[DFT (PBEsol)] PdAg5 in Cmmm: frequency of the lowest Γ-point optical mode (negative values denote imaginary frequencies) = 104.5 cm⁻¹
[r2SCAN+D3(BJ)] H2HgF4 in No. 12, under 1.5 GPa pressure: frequency of the lowest Γ-point optical mode (negative values denote imaginary frequencies) = 93.40 cm⁻¹
[SevenNet-l3i5 (machine-learned potential)] CsK2Na2H5 in No. 12: frequency of the lowest Γ-point optical mode (negative values denote imaginary frequencies) = 48.25 cm⁻¹
[hybrid DFT (HSE06)] CsPdI3 in C2/m: frequency of the lowest Γ-point optical mode (negative values denote imaginary frequencies) = 16.67 cm⁻¹